Within DFT (HSE06), LiCuMg3Ni3O8 [R-3m, #166] (start: HSE06) is found to have an E_g (HSE06 starting point for G₀W₀) of 1.86 eV.
Within DFT (HSE06), FeAl2VO6 [R3, #146] (start: HSE06) is found to have an E_g (HSE06 starting point for G₀W₀) of 2.22 eV.
Within DFT (HSE06), Sc2MoN3 [C222, #21] (start: HSE06) is found to have an E_g (HSE06 starting point for G₀W₀) of 1.14 eV.
CuHgO2 [P21/c] (start: HSE06) was studied in DFT (HSE06), where its E_g (HSE06 starting point for G₀W₀) equals 2.53 eV.